Crystal; Symmetry; Method; Result
MnScInTe3; P21/m, no. 11; r2SCAN+rVV10; spacing between the uppermost valence band and the next one of like spin 0.42 eV
Zr2ZnAl; P4/mmm, no. 123; r2SCAN meta-GGA; formation energy -0.38 eV per atom